DFT results

We ran revTPSS on InSc₃N₄ (Pmmm, no. 47) ((010)-plane biaxial strain: +1.2%) and found that its theoretical bandgap energy is 0.69 eV.

We ran vdW-DF-cx on NbSi4C5 (P3m1) and found that its average volume per atom is 11.2 A^3/atom.

When ilmenite-type TiNiO₃ (uniaxially strained by +4.5% along [11̄00], zero transverse strain) is calculated with PBEsol (remark: not the ground state), the lowest optical phonon frequency at Γ (imaginary shown as negative) is 177.8 1/cm.

When RuLa₂P (Amm2, no. 38) is calculated with PET-OMAD-S (machine-learned potential) (remark: doubtful: it relaxed to a cell whose proportions differ from the given one's by over 8%), the E_form is -0.88 eV atom⁻¹.

When LaCaNaCl₆ (P3, no. 143) is calculated with HSE06, the E_form is -2.44 eV atom⁻¹.

When ZnCaP (C2/m, no. 12) (uniaxially strained by +3% along [010], zero transverse strain) is calculated with r2SCAN+rVV10, the energy difference ΔE with respect to the unstrained lattice is 6.275 meV/atom and the uniaxial stress (+ tensile, − compressive) is 3.078 GPa.

When TiSnS₂Se₂ (P3m1, no. 156) is calculated with rVV10 (remark: without LO-TO splitting), the ω_max(Γ) is 321 1/cm.

When Zn₂CuTa₃ (P4/mmm, no. 123) is calculated with AM05, the theoretical bandgap energy is 0.00 eV.